{"formula": "bond scission in CH3CH2CHC* yielding CH3CHCHC* + H* on Si-terminated TiSi(210) (axes chosen so that b < c < a)", "xc": "RPBE//rev-vdW-DF2", "activation energy from the adsorbed reactant [eV]": 0.45}
{"formula": "gas-phase dissociation GeEtCl2 → GeEtCl + Cl", "xc": "B2GP-PLYP-D3(BJ)//ωB97X-D3(BJ)", "remark": "not checked against measurements", "0 K bond dissociation energy [eV]": 2.68}